[r²SCAN+D3(BJ)] SeO3 [P-421c], at 4 GPa (remark: doubtful): hole conductivity effective mass (directional harmonic mean) = 6.048 m0
[PBEsol+D3] K4NaLiB2P4 [Cm]: hole conductivity effective mass (directional harmonic mean) = 1.029 m0
[DFT (LDA)] Cs2NaP [P63/mmc] (remark: doubtful: it relaxed to a cell whose proportions differ from the given one's by over 8%): hole conductivity effective mass (directional harmonic mean) = 2.123 m0, Hill shear modulus = 9.37 GPa, VRH-averaged elastic modulus E = 23.70 GPa, second-order elastic constant C11 = 34.64 GPa, second-order elastic constant C12 = 14.18 GPa
[PBEsol+D3] C22H32Te4 [P-1, triclinic]: hole conductivity effective mass (directional harmonic mean) = 1.194 m0
[DFT (r2SCAN)] GeSc2Te4 [I-4m2, tetragonal] (remark: doubtful): hole conductivity effective mass (directional harmonic mean) = 0.414 m0
[r²SCAN+D3(BJ)] tellurium(IV) iodide [I41/amd, tetragonal], uniaxial strain ∥ [001]: +2.25%, transverse dimensions constant (remark: doubtful): hole conductivity effective mass (directional harmonic mean) = 1.382 m0
[rev-vdW-DF2] ordered W0.75Mo0.25Se1.5Te0.5 [Pmm2, orthorhombic], shear strain of +6.75% between the [010] and [001] directions (remark: doubtful): hole conductivity effective mass (directional harmonic mean) = 1.110 m0
[rVV10] Sr3Bi2Se4Te2 [R-3m, rhombohedral]: hole conductivity effective mass (directional harmonic mean) = 0.623 m0, Hill shear modulus = 22.47 GPa, VRH-averaged elastic modulus E = 56.30 GPa, second-order elastic constant C11 = 73.67 GPa, second-order elastic constant C12 = 20.75 GPa
[r²SCAN+D3(BJ)-ATM] Li10Zn4O9 [P42/nmc], +0.5% biaxial strain in the (001) plane: hole conductivity effective mass (directional harmonic mean) = 1.939 m0, E(ε) − E(0) = 0.290 meV per atom, mean in-plane stress (negative in compression) = 0.995 GPa
[DFT-PBEsol] Rb4Te3Se [Pm], -3% biaxial strain in the (001) plane: hole conductivity effective mass (directional harmonic mean) = 0.547 m0, E(ε) − E(0) = 6.969 meV per atom, mean in-plane stress (negative in compression) = -1.086 GPa
[DFT-PBEsol] NaB6C [Amm2, orthorhombic], (001) plane strained biaxially by +3%, remaining dimensions unchanged: hole conductivity effective mass (directional harmonic mean) = 0.604 m0, E(ε) − E(0) = 19.73 meV per atom, mean in-plane stress (negative in compression) = 12.55 GPa
[r²SCAN+D3(BJ)] InSeI [P3m1]: hole conductivity effective mass (directional harmonic mean) = 0.794 m0
[GLLB-SC] CHCl3 [P63], at 3 GPa: hole conductivity effective mass (directional harmonic mean) = 3.281 m0
[MS0] SrCu2GeO4 [P3221, trigonal]: hole conductivity effective mass (directional harmonic mean) = 1.097 m0
[vdW-DF-cx] Na4ZnSb2 [R-3m, rhombohedral]: hole conductivity effective mass (directional harmonic mean) = 0.592 m0
[DFT-PBEsol] Mg3Sc2O6 [R3m, rhombohedral]: hole conductivity effective mass (directional harmonic mean) = 1.316 m0, Hill shear modulus = 56.74 GPa, VRH-averaged elastic modulus E = 149.9 GPa, second-order elastic constant C11 = 234.7 GPa, second-order elastic constant C12 = 135.6 GPa
[DFT-PBEsol] YLuH2O2S2 [Pm], -1.2% biaxial strain in the (001) plane: hole conductivity effective mass (directional harmonic mean) = 0.899 m0, 50th-percentile optical transition energy = 6.496 eV, E(ε) − E(0) = 2.080 meV per atom, mean in-plane stress (negative in compression) = -1.709 GPa
[DFT (r2SCAN)] TlRbLi2TeSe [Pm], +3% biaxial strain in the (001) plane: hole conductivity effective mass (directional harmonic mean) = 0.526 m0
[hybrid DFT (HSE06)] Li3PO4 [I-42m] (remark: doubtful): hole conductivity effective mass (directional harmonic mean) = 6.706 m0
[MGGAC] Cs3SO4H [P-43m, cubic]: hole conductivity effective mass (directional harmonic mean) = 0.670 m0
[DFT (r2SCAN)] ordered Ba0.5Sr0.5HfO3 [P4/mmm, tetragonal] (remark: doubtful): hole conductivity effective mass (directional harmonic mean) = 1.258 m0
[PBEsol+D3(BJ)] CaPO3 [R-3]: hole conductivity effective mass (directional harmonic mean) = 1.039 m0
[TPSS] Mg3S2Te [Immm, orthorhombic]: hole conductivity effective mass (directional harmonic mean) = 0.417 m0
[vdW-DF-C09] CrFCl2 [Immm], +2% biaxial strain in the (001) plane (remark: doubtful): hole conductivity effective mass (directional harmonic mean) = 2.596 m0